Task: estimate the G0W0@r2SCAN (with r2SCAN's spin-orbit coupling added) result for cubic ZnS.
Answer: calculated least direct gap by G0W0 with spin-orbit coupling 3.71 eV and calculated excess of the least direct gap over the band gap by G0W0 with spin-orbit coupling 0.00 eV

Task: estimate the r2SCAN+rVV10 result for CuIn2AsTe2 (Cc).
Answer: density 5.88 g/cm³, energy above competing phases 15 meV/atom and cohesive energy 3.24 eV/atom

Q: What does r²SCAN give for tetragonal ordered Hf3Ge0.125Si0.875O8 (P-42m)?
A: The formation energy is -3.6 eV per atom.

Task: estimate the r²SCAN result for rhombohedral Nb2TaC2 (R-3m).
Answer: density 10.07 g/cm³, energy above competing phases 30 meV/atom, cohesive energy 7.86 eV/atom and states at Fermi level 0.32 per eV per atom

Q: What does r²SCAN give for a neutral O vacancy in monazite-type LaAsO4 (P21/c) (O-rich)?
A: The formation energy is 2.6 eV.

Task: estimate the r²SCAN result for rhombohedral LaCa3P3 (R3c).
Answer: shear modulus 33 GPa and Young's modulus 81 GPa

Task: estimate the r2SCAN0 result for orthorhombic Zr4InSr23O32 (Cmmm).
Answer: formation energy -3.1 eV per atom

Task: estimate the PBE0 result for Ba8Sr23RhO32 (Pmmm).
Answer: volume 18 Å³ per atom